DFT results

Task: estimate the SevenNet-l3i5 (machine-learned potential) result for Mg2ScAg in P4/mmm (remark: doubtful: the cell and its end members may not have kept one structure).
Answer: mixing enthalpy with respect to Pm-3m MgSc and Pm-3m MgAg 43.35 meV per atom